First-principles data

C₁₄H₁₄F₃NO₃ (space group P-1) by r2SCAN+rVV10 shifted to the HSE06 gap => Abbe number 4.7